Calculated properties

FeF2 in Pbcn | r²SCAN+U | Fe 3d orbital occupancy per atom: 6.1 | DOS-weighted average of E − E_VBM over occupied Fe 3d states: -3.35 eV | F 2p orbital occupancy per atom: 5.7 | DOS-weighted average of E − E_VBM over occupied F 2p states: -5.49 eV
Sr2CoCuSn4 in Amm2, No. 38 | r2SCAN | Co 3d orbital occupancy per atom: 7.9 | centre of gravity of the occupied Co 3d states with respect to the Fermi energy: -1.90 eV | Cu 3d orbital occupancy per atom: 9.8 | centre of gravity of the occupied Cu 3d states with respect to the Fermi energy: -3.27 eV | Sn 5s orbital occupancy per atom: 1.5 | centre of gravity of the occupied Sn 5s states with respect to the Fermi energy: -7.43 eV
Ba4Bi3MgO12 in Im-3m | r2SCAN | Ba 5p orbital occupancy per atom: 5.9 | centre of gravity of the occupied Ba 5p states with respect to the Fermi energy: -12.32 eV | Bi 6s orbital occupancy per atom: 1.1 | centre of gravity of the occupied Bi 6s states with respect to the Fermi energy: -9.93 eV | Bi 6p orbital occupancy per atom: 1.1 | centre of gravity of the occupied Bi 6p states with respect to the Fermi energy: -5.51 eV
La2Rh4GaSn3 in P-4m2, No. 115 | r2SCAN | La 5d orbital occupancy per atom: 2.0 | centre of gravity of the occupied La 5d states with respect to the Fermi energy: -2.40 eV | La 4f orbital occupancy per atom: 0.2 | centre of gravity of the occupied La 4f states with respect to the Fermi energy: -1.68 eV | Rh 4d orbital occupancy per atom: 8.5 | centre of gravity of the occupied Rh 4d states with respect to the Fermi energy: -2.45 eV
Na3TcCl7 in Cm, No. 8 | r²SCAN+rVV10 | Tc 4d orbital occupancy per atom: 5.1 | DOS-weighted average of E − E_VBM over occupied Tc 4d states: -2.81 eV | Cl 3p orbital occupancy per atom: 5.5 | DOS-weighted average of E − E_VBM over occupied Cl 3p states: -1.82 eV
Mg3Ag6In2 in C2/m | r2SCAN | Ag 4d orbital occupancy per atom: 9.8 | centre of gravity of the occupied Ag 4d states with respect to the Fermi energy: -5.17 eV | In 5s orbital occupancy per atom: 1.5 | centre of gravity of the occupied In 5s states with respect to the Fermi energy: -5.79 eV | In 5p orbital occupancy per atom: 3.1 | centre of gravity of the occupied In 5p states with respect to the Fermi energy: -2.79 eV
Na2AgScI6 in R3 | r²SCAN+rVV10 | Ag 4d orbital occupancy per atom: 9.9 | DOS-weighted average of E − E_VBM over occupied Ag 4d states: -2.49 eV | Sc 3d orbital occupancy per atom: 1.6 | I 5p orbital occupancy per atom: 5.5 | DOS-weighted average of E − E_VBM over occupied I 5p states: -1.48 eV
Ba3Pd in Imm2, No. 44 | r²SCAN+rVV10 | Ba 5p orbital occupancy per atom: 6.0 | centre of gravity of the occupied Ba 5p states with respect to the Fermi energy: -14.47 eV | Pd 4d orbital occupancy per atom: 9.7 | centre of gravity of the occupied Pd 4d states with respect to the Fermi energy: -2.86 eV
K2TlGa3F12 in R-3m, No. 166 | r2SCAN | K 3p orbital occupancy per atom: 6.0 | DOS-weighted average of E − E_VBM over occupied K 3p states: -11.38 eV | Tl 6s orbital occupancy per atom: 1.8 | DOS-weighted average of E − E_VBM over occupied Tl 6s states: -1.43 eV | Tl 6p orbital occupancy per atom: 0.4 | DOS-weighted average of E − E_VBM over occupied Tl 6p states: -3.30 eV
ordered HfGa0.5Al1.5 in R-3m, No. 166 | r2SCAN | Hf 5d orbital occupancy per atom: 3.2 | centre of gravity of the occupied Hf 5d states with respect to the Fermi energy: -2.09 eV | Ga 4s orbital occupancy per atom: 0.9 | centre of gravity of the occupied Ga 4s states with respect to the Fermi energy: -7.69 eV | Ga 4p orbital occupancy per atom: 2.4 | centre of gravity of the occupied Ga 4p states with respect to the Fermi energy: -4.24 eV
LiAc2PuS5 in Cmc21, No. 36 | r2SCAN | S 3p orbital occupancy per atom: 4.7 | DOS-weighted average of E − E_VBM over occupied S 3p states: -2.72 eV
Ba2LaRhO6 in C2/m, No. 12 | r2SCAN | Ba 5p orbital occupancy per atom: 5.9 | centre of gravity of the occupied Ba 5p states with respect to the Fermi energy: -11.87 eV | La 5d orbital occupancy per atom: 1.4 | centre of gravity of the occupied La 5d states with respect to the Fermi energy: -3.21 eV | La 4f orbital occupancy per atom: 0.3 | centre of gravity of the occupied La 4f states with respect to the Fermi energy: -2.28 eV
TiVPtZn in F-43m, No. 216 | r2SCAN | Zn 3d orbital occupancy per atom: 9.9 | centre of gravity of the occupied Zn 3d states with respect to the Fermi energy: -7.73 eV
ordered Ga0.6Al0.4 in Fdd2, No. 43 | r2SCAN | Ga 4s orbital occupancy per atom: 1.2 | centre of gravity of the occupied Ga 4s states with respect to the Fermi energy: -5.70 eV | Ga 4p orbital occupancy per atom: 2.0 | centre of gravity of the occupied Ga 4p states with respect to the Fermi energy: -4.03 eV | Al 3p orbital occupancy per atom: 1.9 | centre of gravity of the occupied Al 3p states with respect to the Fermi energy: -4.57 eV
C7H7ClCuN in P21/c, No. 14 | r²SCAN+rVV10 | C 2p orbital occupancy per atom: 2.8 | DOS-weighted average of E − E_VBM over occupied C 2p states: -5.36 eV | Cl 3p orbital occupancy per atom: 5.7 | DOS-weighted average of E − E_VBM over occupied Cl 3p states: -2.36 eV
Y2FeRh2Ir2B4 in Fmmm, No. 69 | r2SCAN | Y 4d orbital occupancy per atom: 1.9 | centre of gravity of the occupied Y 4d states with respect to the Fermi energy: -3.20 eV | Fe 3d orbital occupancy per atom: 6.9 | centre of gravity of the occupied Fe 3d states with respect to the Fermi energy: -1.65 eV | Rh 4d orbital occupancy per atom: 8.2 | centre of gravity of the occupied Rh 4d states with respect to the Fermi energy: -3.25 eV
Pd2CuAg in R3m | r2SCAN | Pd 4d orbital occupancy per atom: 9.4 | centre of gravity of the occupied Pd 4d states with respect to the Fermi energy: -2.44 eV | Cu 3d orbital occupancy per atom: 9.8 | centre of gravity of the occupied Cu 3d states with respect to the Fermi energy: -2.08 eV | Ag 4d orbital occupancy per atom: 9.9 | centre of gravity of the occupied Ag 4d states with respect to the Fermi energy: -4.53 eV
MOF-76 (C9H3DyO6) | r²SCAN+rVV10 | Dy 5d orbital occupancy per atom: 1.2 | DOS-weighted average of E − E_VBM over occupied Dy 5d states: -3.77 eV | H 1s orbital occupancy per atom: 0.7 | DOS-weighted average of E − E_VBM over occupied H 1s states: -5.05 eV | C 2p orbital occupancy per atom: 2.5 | DOS-weighted average of E − E_VBM over occupied C 2p states: -4.43 eV
Ag3MnBr7 in Cm, No. 8 | r²SCAN+U+rVV10 | Ag 4d orbital occupancy per atom: 9.7 | centre of gravity of the occupied Ag 4d states with respect to the Fermi energy: -3.10 eV | Mn 3d orbital occupancy per atom: 5.2 | centre of gravity of the occupied Mn 3d states with respect to the Fermi energy: -3.72 eV | Br 4p orbital occupancy per atom: 5.5 | centre of gravity of the occupied Br 4p states with respect to the Fermi energy: -2.38 eV
Mn2Pt5Ga in Pbam | r2SCAN | Ga 4p orbital occupancy per atom: 2.4 | centre of gravity of the occupied Ga 4p states with respect to the Fermi energy: -4.52 eV
CaSnSe2F in P4/nmm, No. 129 | r²SCAN+rVV10 | F 2p orbital occupancy per atom: 5.8 | centre of gravity of the occupied F 2p states with respect to the Fermi energy: -5.68 eV
V3Ni5 in Cmmm, No. 65 | r2SCAN | V 3d orbital occupancy per atom: 4.0 | centre of gravity of the occupied V 3d states with respect to the Fermi energy: -2.18 eV | Ni 3d orbital occupancy per atom: 8.8 | centre of gravity of the occupied Ni 3d states with respect to the Fermi energy: -2.42 eV
CuHgMn2O6 in C2/m, No. 12 | r²SCAN+U | O 2p orbital occupancy per atom: 5.0 | DOS-weighted average of E − E_VBM over occupied O 2p states: -3.50 eV
C9H24CoNP2S in P-1, No. 2 | r²SCAN+rVV10 | C 2p orbital occupancy per atom: 3.4 | DOS-weighted average of E − E_VBM over occupied C 2p states: -5.32 eV | P 3p orbital occupancy per atom: 2.4 | DOS-weighted average of E − E_VBM over occupied P 3p states: -4.21 eV | S 3p orbital occupancy per atom: 4.3 | DOS-weighted average of E − E_VBM over occupied S 3p states: -3.08 eV
PbGa2S4 in Fddd | r2SCAN | Pb 6s orbital occupancy per atom: 2.0 | DOS-weighted average of E − E_VBM over occupied Pb 6s states: -6.51 eV | Pb 6p orbital occupancy per atom: 1.3 | Ga 4s orbital occupancy per atom: 0.9 | DOS-weighted average of E − E_VBM over occupied Ga 4s states: -7.11 eV | Ga 4p orbital occupancy per atom: 1.7
ZnSc6S4 in Cmcm, No. 63 | r2SCAN | Zn 3d orbital occupancy per atom: 9.9 | centre of gravity of the occupied Zn 3d states with respect to the Fermi energy: -7.12 eV | Sc 3d orbital occupancy per atom: 2.0 | centre of gravity of the occupied Sc 3d states with respect to the Fermi energy: -2.64 eV | S 3p orbital occupancy per atom: 4.7 | centre of gravity of the occupied S 3p states with respect to the Fermi energy: -5.57 eV
Y3RhIr2Al2Sn in Amm2 | r2SCAN | Al 3p orbital occupancy per atom: 2.1 | centre of gravity of the occupied Al 3p states with respect to the Fermi energy: -2.93 eV | Sn 5s orbital occupancy per atom: 1.3 | centre of gravity of the occupied Sn 5s states with respect to the Fermi energy: -8.05 eV | Sn 5p orbital occupancy per atom: 2.8 | centre of gravity of the occupied Sn 5p states with respect to the Fermi energy: -3.22 eV
C15H15NO in P21 | r²SCAN+rVV10 | N 2p orbital occupancy per atom: 3.8 | DOS-weighted average of E − E_VBM over occupied N 2p states: -3.68 eV
K2Li14Pb3O14 in Immm, No. 71 | r2SCAN | K 3p orbital occupancy per atom: 6.0 | DOS-weighted average of E − E_VBM over occupied K 3p states: -12.75 eV | Pb 6s orbital occupancy per atom: 0.9 | DOS-weighted average of E − E_VBM over occupied Pb 6s states: -6.38 eV | Pb 6p orbital occupancy per atom: 1.0 | DOS-weighted average of E − E_VBM over occupied Pb 6p states: -2.80 eV
LiYCdBr6 in P-31c, No. 163 | r²SCAN+rVV10 | Y 4d orbital occupancy per atom: 1.7 | Cd 4d orbital occupancy per atom: 10 | DOS-weighted average of E − E_VBM over occupied Cd 4d states: -7.11 eV | Br 4p orbital occupancy per atom: 5.5 | DOS-weighted average of E − E_VBM over occupied Br 4p states: -1.42 eV
C13HF9N2 in P-1, No. 2 | r²SCAN+rVV10 | F 2p orbital occupancy per atom: 5.2 | DOS-weighted average of E − E_VBM over occupied F 2p states: -6.40 eV
YAg2SnS4 in P2/m, No. 10 | r2SCAN | Ag 4d orbital occupancy per atom: 9.8 | centre of gravity of the occupied Ag 4d states with respect to the Fermi energy: -3.72 eV | Y 4d orbital occupancy per atom: 1.8 | Sn 5s orbital occupancy per atom: 1.6 | centre of gravity of the occupied Sn 5s states with respect to the Fermi energy: -6.43 eV | Sn 5p orbital occupancy per atom: 1.8